Simulation summary

w-aluminum nitride, Ca at the Al position (Ca$_{\mathrm{Al}}$), charge 0, spin 1/2, about Cs symmetry, nucleus: N with 3 Al at 1.90 to 1.94 Å and 1 Ca at 2.22 Å, with the most spin
functional: PBEsol on HSE06 geometries
isotropic ¹⁴N hyperfine coupling a: 14.6 MHz
axial ¹⁴N hyperfine coupling b (A∥ = a + 2b): 24.9 MHz
quadrupole coupling eQVzz/h of ¹⁴N: 3.15 MHz
net spin on the atom (in its Voronoi cell): 0.530 electrons